Computed values

transition-state theory on CCSD(T)//PBE0-D3(BJ) gives the gas-phase reaction Zr(MeCp)2Me(OMe) + HF → Zr(MeCp)MeF(OMe) + MeCpH (remark: not checked against measurements; the barrier from the reactants' complex may be much higher) a decadic logarithm of the rate per molecule (s⁻¹) at T = 200 °C with 100 Pa of the co-reactant of -4.4, a decadic logarithm of the rate per molecule (s⁻¹) at T = 300 °C with 100 Pa of the co-reactant of -3.2 and a decadic logarithm of the rate per molecule (s⁻¹) at T = 400 °C with 100 Pa of the co-reactant of -2.4.
transition-state theory on PBE0-D3(BJ) gives the gas-phase reaction WO2F2 + SiH4 → WO2HF + SiH3F (remark: not checked against measurements) a decadic logarithm of the rate per molecule (s⁻¹) at T = 200 °C with 100 Pa of the co-reactant of -4.2, a decadic logarithm of the rate per molecule (s⁻¹) at T = 300 °C with 100 Pa of the co-reactant of -3.0 and a decadic logarithm of the rate per molecule (s⁻¹) at T = 400 °C with 100 Pa of the co-reactant of -2.1.
transition-state theory on r2SCAN-D4//PBE0-D3(BJ) gives the gas-phase reaction Se(OEt)2 + NH3 → Se(NH2)(OEt) + EtOH (remark: not checked against measurements; the barrier from the reactants' complex may be much higher) a decadic logarithm of the rate per molecule (s⁻¹) at T = 200 °C with 100 Pa of the co-reactant of -10.7, a decadic logarithm of the rate per molecule (s⁻¹) at T = 300 °C with 100 Pa of the co-reactant of -8.5 and a decadic logarithm of the rate per molecule (s⁻¹) at T = 400 °C with 100 Pa of the co-reactant of -6.9.
transition-state theory on ωB97M-V//PBE0-D3(BJ) predicts that the gas-phase reaction TaBr5 + HF → TaFBr4 + HBr (remark: not checked against measurements; the reactants first form a complex; the barrier from the reactants' complex may be much higher) has a decadic logarithm of the rate per molecule (s⁻¹) at T = 200 °C with 100 Pa of the co-reactant of 2.9, a decadic logarithm of the rate per molecule (s⁻¹) at T = 300 °C with 100 Pa of the co-reactant of 2.9 and a decadic logarithm of the rate per molecule (s⁻¹) at T = 400 °C with 100 Pa of the co-reactant of 3.0.
transition-state theory on ωB97M(2)//PBE0-D3(BJ) gives the gas-phase reaction ReO3Me + HF → ReO3F + CH4 (remark: not checked against measurements; the barrier from the reactants' complex may be much higher) a decadic logarithm of the rate per molecule (s⁻¹) at T = 200 °C with 100 Pa of the co-reactant of -11.8, a decadic logarithm of the rate per molecule (s⁻¹) at T = 300 °C with 100 Pa of the co-reactant of -9.2 and a decadic logarithm of the rate per molecule (s⁻¹) at T = 400 °C with 100 Pa of the co-reactant of -7.5.
transition-state theory on PBE0-D3(BJ) gives the gas-phase reaction TaH5 + HF → TaH4F + H2 (remark: not checked against measurements; the reactants first form a complex; the barrier from the reactants' complex may be much higher) a decadic logarithm of the rate per molecule (s⁻¹) at T = 400 °C with 100 Pa of the co-reactant of 6.4.
transition-state theory on PBE0-D3(BJ) predicts that the gas-phase reaction WCl5 + SiH4 → WHCl4 + SiH3Cl (remark: not checked against measurements; spin-orbit coupling is treated only roughly) has a decadic logarithm of the rate per molecule (s⁻¹) at T = 200 °C with 100 Pa of the co-reactant of -3.2, a decadic logarithm of the rate per molecule (s⁻¹) at T = 300 °C with 100 Pa of the co-reactant of -2.1 and a decadic logarithm of the rate per molecule (s⁻¹) at T = 400 °C with 100 Pa of the co-reactant of -1.3.
transition-state theory on ωB97M(2)//PBE0-D3(BJ) gives the gas-phase reaction GaMe2(OiPr) + H2O → GaMe2(OH) + iPrOH (remark: not checked against measurements; the saddle lies below the separated products; the reactants first form a complex; the barrier from the reactants' complex may be much higher) a decadic logarithm of the rate per molecule (s⁻¹) at T = 200 °C with 100 Pa of the co-reactant of 5.5, a decadic logarithm of the rate per molecule (s⁻¹) at T = 300 °C with 100 Pa of the co-reactant of 4.9 and a decadic logarithm of the rate per molecule (s⁻¹) at T = 400 °C with 100 Pa of the co-reactant of 4.4.
transition-state theory on r2SCAN-D4//PBE0-D3(BJ) gives the gas-phase reaction In(iPr-amd) + H2O → In(OH) + HiPr-amd (iPr-amd: N,N'-diisopropylacetamidinato) (remark: not checked against measurements; the saddle lies below the separated products; the reactants first form a complex; the barrier from the reactants' complex may be much higher) a decadic logarithm of the rate per molecule (s⁻¹) at T = 200 °C with 100 Pa of the co-reactant of 4.8, a decadic logarithm of the rate per molecule (s⁻¹) at T = 300 °C with 100 Pa of the co-reactant of 4.2 and a decadic logarithm of the rate per molecule (s⁻¹) at T = 400 °C with 100 Pa of the co-reactant of 3.8.
transition-state theory on CCSD(T)//PBE0-D3(BJ) gives the gas-phase reaction SiMe3(OMe) + H2O → SiMe2(OH)(OMe) + CH4 (remark: not checked against measurements; the barrier from the reactants' complex may be much higher) a decadic logarithm of the rate per molecule (s⁻¹) at T = 200 °C with 100 Pa of the co-reactant of -18.8, a decadic logarithm of the rate per molecule (s⁻¹) at T = 300 °C with 100 Pa of the co-reactant of -15.1 and a decadic logarithm of the rate per molecule (s⁻¹) at T = 400 °C with 100 Pa of the co-reactant of -12.6.
transition-state theory on r2SCAN-D4//PBE0-D3(BJ) gives the gas-phase reaction Co(acac)3 + NH3 → Co(NH2)(acac)2 + Hacac (acac: acetylacetonato) (remark: not checked against measurements; the saddle lies below the separated products; a ground state's spin is unsure; the products need a change of spin; a lower saddle may have been missed; the barrier from the reactants' complex may be much higher) a decadic logarithm of the rate per molecule (s⁻¹) at T = 200 °C with 100 Pa of the co-reactant of -10.8, a decadic logarithm of the rate per molecule (s⁻¹) at T = 300 °C with 100 Pa of the co-reactant of -8.3 and a decadic logarithm of the rate per molecule (s⁻¹) at T = 400 °C with 100 Pa of the co-reactant of -6.6.
transition-state theory on ωB97M-V//PBE0-D3(BJ) gives the gas-phase reaction Zn(OiPr)2 + NH3 → Zn(NH2)(OiPr) + iPrOH (remark: not checked against measurements; the saddle lies below the separated products; the reactants first form a complex; the barrier from the reactants' complex may be much higher) a decadic logarithm of the rate per molecule (s⁻¹) at T = 200 °C with 100 Pa of the co-reactant of 2.1, a decadic logarithm of the rate per molecule (s⁻¹) at T = 300 °C with 100 Pa of the co-reactant of 2.1 and a decadic logarithm of the rate per molecule (s⁻¹) at T = 400 °C with 100 Pa of the co-reactant of 2.2.
transition-state theory on CCSD(T)//PBE0-D3(BJ) predicts that the gas-phase reaction MoMe6 + H2O → MoMe5(OH) + CH4 (remark: not checked against measurements; the barrier from the reactants' complex may be much higher) has a decadic logarithm of the rate per molecule (s⁻¹) at T = 200 °C with 100 Pa of the co-reactant of -4.8, a decadic logarithm of the rate per molecule (s⁻¹) at T = 300 °C with 100 Pa of the co-reactant of -3.6 and a decadic logarithm of the rate per molecule (s⁻¹) at T = 400 °C with 100 Pa of the co-reactant of -2.7.
transition-state theory on r2SCAN-D4//PBE0-D3(BJ) predicts that the gas-phase reaction Sc(OiPr)3 + NH3 → Sc(NH2)(OiPr)2 + iPrOH (remark: not checked against measurements; the saddle lies below the separated products; the reactants first form a complex; the barrier from the reactants' complex may be much higher) has a decadic logarithm of the rate per molecule (s⁻¹) at T = 200 °C with 100 Pa of the co-reactant of -0.1, a decadic logarithm of the rate per molecule (s⁻¹) at T = 300 °C with 100 Pa of the co-reactant of 1.4 and a decadic logarithm of the rate per molecule (s⁻¹) at T = 400 °C with 100 Pa of the co-reactant of 2.5.
transition-state theory on r2SCAN-D4//PBE0-D3(BJ) gives the gas-phase reaction SiMe3(NC4H8) + H2O → SiMe2(NC4H8)(OH) + CH4 (NC4H8: pyrrolidino) (remark: not checked against measurements; the barrier from the reactants' complex may be much higher) a decadic logarithm of the rate per molecule (s⁻¹) at T = 200 °C with 100 Pa of the co-reactant of -16.8, a decadic logarithm of the rate per molecule (s⁻¹) at T = 300 °C with 100 Pa of the co-reactant of -13.6 and a decadic logarithm of the rate per molecule (s⁻¹) at T = 400 °C with 100 Pa of the co-reactant of -11.2.
transition-state theory on ωB97M(2)//PBE0-D3(BJ) predicts that the gas-phase reaction SbMe3 + HF → SbMe2F + CH4 (remark: not checked against measurements; the barrier from the reactants' complex may be much higher) has a decadic logarithm of the rate per molecule (s⁻¹) at T = 200 °C with 100 Pa of the co-reactant of -11.6, a decadic logarithm of the rate per molecule (s⁻¹) at T = 300 °C with 100 Pa of the co-reactant of -9.0 and a decadic logarithm of the rate per molecule (s⁻¹) at T = 400 °C with 100 Pa of the co-reactant of -7.2.